Simulation summary

[AM05] HfCaSe3 (space group P-1) (remark: doubtful: it includes the strain energy of another functional's geometry): formation enthalpy = -1.45 eV/atom
[revTPSS] SrCaO2 (space group P4/mmm), 1 + 1 superlattice: formation enthalpy = -2.84 eV/atom
[mBEEF] Hf2InC (space group R3m) (remark: doubtful: it includes the strain energy of another functional's geometry): formation enthalpy = -0.78 eV/atom
[rVV10] Nb3S2 (space group I4/mmm): formation enthalpy = -0.80 eV/atom
[r2SCAN] RuMo3CN3 (space group Pm): formation enthalpy = -0.19 eV/atom
[BEEF-vdW] Ba2Cd2Cu4ZnHg (space group C222): formation enthalpy = -0.13 eV/atom
[LDA] InGeBi (space group Cm): formation enthalpy = 0.21 eV/atom
[PBEsol] Be4CdS2Se3 (space group R3m): formation enthalpy = -0.78 eV/atom